At the LMBJ level, SrMg2AsSb [P3m1] (on the lattice of CaMg2AsSb) shows a calculated smallest direct gap of 1.896 eV. At the GW (G0W0@PBE) level, TiZrSi<sub>2</sub>O<sub>8</sub> [No. 71] shows a calculated smallest direct gap of 3.070 eV. At the DD-PBE0 level, AuCsF<sub>6</sub> [No. 148] shows a calculated smallest direct gap of 7.236 eV. At the r2SCAN meta-GGA level, CuScSe<sub>2</sub> [No. 164] shows a calculated smallest direct gap of 0.820 eV. According to DD-r²SCANH+SOC, InBiF<sub>6</sub> [No. 148] has a calculated smallest direct gap of 8.172 eV. At the HISS level, ordered In<sub>0.25</sub>Al<sub>0.75</sub>P [No. 38] (lattice parameters set to InAl<sub>3</sub>As<sub>4</sub> values) shows a calculated smallest direct gap of 2.593 eV. At the HSE06 hybrid DFT level, LaPbS<sub>2</sub>F [No. 129] (lattice parameters set to BaLaS<sub>2</sub>F values) shows a calculated smallest direct gap of 1.563 eV. According to HSE06 hybrid DFT, Al<sub>6</sub>PAs<sub>4</sub>Sb [No. 156] (lattice parameters set to Ga<sub>6</sub>PAs<sub>4</sub>Sb values) has a calculated smallest direct gap of 1.297 eV. At the r2SCAN meta-GGA level, InGaAlN3 [P3m1] (-3% biaxial strain in the (11-20) plane) shows a calculated smallest direct gap of 1.288 eV. According to HSE06 hybrid DFT, Cs<sub>2</sub>Te [No. 225] has a calculated smallest direct gap of 2.981 eV. Measurements on Cs2Te (Pnma) find a band gap of 3.2 eV (p-type). According to PBEsol+U, CsRbK2ZnSb2 [R3m] has a calculated smallest direct gap of 0.878 eV. According to HSE06 hybrid DFT, Cu<sub>2</sub>SrO<sub>2</sub> [No. 141] ((001) biaxial strain, ε = +1%) has a calculated smallest direct gap of 3.284 eV. Measurements on unstrained Cu2SrO2 (tetragonal, I41/amd) find a band gap of 3.3 eV (direct). At the RS-DDH level, Al<sub>3</sub>SiCN<sub>3</sub> [No. 6] shows a calculated smallest direct gap of 5.396 eV. At the DFT (PBEsol) level, Cd3ZnSTe3 [R3m] (+1.5% biaxial strain in the (11-20) plane) (remark: doubtful: the gap is so narrow that the bands may be crossed or inverted) shows a calculated smallest direct gap of 0.117 eV. According to GW (G0W0@r²SCAN), Cd<sub>4</sub>ZnSSe<sub>4</sub> [No. 44] has a calculated smallest direct gap of 1.635 eV. According to CAM-B3LYP, AsSeF [P21/m] has a calculated smallest direct gap of 4.994 eV. According to DFT (PBEsol), BeZn2STe2 [P63mc] (+3% biaxial strain in the (11-20) plane) has a calculated smallest direct gap of 0.192 eV. According to DFT (PBEsol), InVO4 [Cmcm] (+1.5% shear strain between [010] and [001]) has a calculated smallest direct gap of 3.132 eV. At the HSE06 hybrid DFT level, zinc-blende SrO [No. 216] shows a calculated smallest direct gap of 4.764 eV. When SrO (NaCl structure, Fm-3m) is measured, the smallest direct gap is 5.79 eV (2 K, at X). According to HSE06 hybrid DFT, Ca2MgTe3 [Cc] has a calculated smallest direct gap of 3.604 eV. At the r2SCAN meta-GGA level, Mg<sub>3</sub>HgSTe<sub>3</sub> [No. 156] shows a calculated smallest direct gap of 1.036 eV. At the HSE06 hybrid DFT level, Zn<sub>3</sub>PbSSe<sub>3</sub> [No. 8] (lattice parameters set to HgZn<sub>3</sub>SSe<sub>3</sub> values) shows a calculated smallest direct gap of 2.413 eV. At the PBEsol+D3 level, LaBa<sub>2</sub>SbO<sub>6</sub> [No. 12] shows a calculated smallest direct gap of 3.517 eV. According to HSE06 hybrid DFT, ZnCu<sub>2</sub>Cl<sub>4</sub> [No. 111] (lattice parameters set to Cu<sub>2</sub>ZnBr<sub>4</sub> values) has a calculated smallest direct gap of 2.963 eV.